Dy2Ni12As7 in P-6 was studied in DFT-r2SCAN, where its ΔEf equals -0.56 eV per atom. Within HSE06+D3, HgTeSe2 in P2_1 is found to have a ΔEf of -0.10 eV per atom. V12O29 in C2/m was studied in r2SCAN+U, where its ΔEf equals -2.29 eV per atom. GeSbTe in C2/m was studied in rev-vdW-DF2, where its ΔEf equals 0.05 eV per atom. Within DFT-r2SCAN, V6CoNi in Pm-3 is found to have a ΔEf of -0.16 eV per atom. half-Heusler NbFeSb was studied in DFT-r2SCAN, where its ΔEf equals -0.25 eV per atom. Within r2SCAN0, Lu2Hf2O7 in C2/m is found to have a ΔEf of -3.77 eV per atom. Within DFT-r2SCAN, NdTa3O9 in P2_1/m is found to have a ΔEf of -3.30 eV per atom. AgGa(SeO4)2 in C2/m was studied in DFT-HSE06, where its ΔEf equals -0.83 eV per atom. WNi6Al in P4/mmm was studied in DFT-r2SCAN, where its ΔEf equals -0.23 eV per atom. Sr2RhGe in R3m was studied in optB86b-vdW, where its ΔEf equals -0.53 eV per atom. Ga4GeBi2Se in I-42m was studied in r2SCAN+rVV10, where its ΔEf equals -0.12 eV per atom. FeCo2 in P4/mmm was studied in DFT-r2SCAN, where its ΔEf equals -0.14 eV per atom. Within DFT-r2SCAN, Ba5Pd2Au5 in C2/m is found to have a ΔEf of -0.74 eV per atom. Within DFT-r2SCAN, SrPd3Tl2 in P6/mmm is found to have a ΔEf of -0.46 eV per atom. Hf3AlC in Pm-3m was studied in DFT-r2SCAN, where its ΔEf equals -0.54 eV per atom. Within DFT-HSE06, Ba3Ta6Si4O26 in P-62m is found to have a ΔEf of -3.09 eV per atom. Within DFT-r2SCAN, Sc2Zn3 in Cmcm is found to have a ΔEf of -0.37 eV per atom. Ta3Se2 in I4/mmm was studied in rev-vdW-DF2, where its ΔEf equals -0.50 eV per atom. AuAlSeS in I2_12_12_1 was studied in DFT-r2SCAN, where its ΔEf equals -0.64 eV per atom. Within DFT-r2SCAN, NdCoSi in P4/nmm is found to have a ΔEf of -0.65 eV per atom. Tl2Ca3I8 in C2/m was studied in r2SCAN+rVV10, where its ΔEf equals -1.47 eV per atom. HfSn2 in P6222 was studied in r2SCAN+rVV10, where its ΔEf equals -0.33 eV per atom. Within DFT-r2SCAN, Ba11(CN2)2N6 in Pnn2 is found to have a ΔEf of -0.71 eV per atom. Within DFT-r2SCAN, LaMnSi in P4/nmm is found to have a ΔEf of -0.61 eV per atom. Within DFT-HSE06, BiMoSbO6 in C2 is found to have a ΔEf of -1.54 eV per atom. Within DFT-r2SCAN, LiSiON in Pca21 is found to have a ΔEf of -2.04 eV per atom. Zn4TeSe3 in R3m was studied in DFT-r2SCAN, where its ΔEf equals -0.76 eV per atom. wurtzite-derived Mg2PN3 was studied in r2SCAN+rVV10, where its ΔEf equals -1.18 eV per atom. SiTe in Cmc2_1 was studied in r2SCAN+rVV10, where its ΔEf equals -0.02 eV per atom. Ru2B3 in P6_3/mmc was studied in DFT-r2SCAN, where its ΔEf equals -0.36 eV per atom. SrNiSn in P2_1/c was studied in DFT-r2SCAN, where its ΔEf equals -0.49 eV per atom.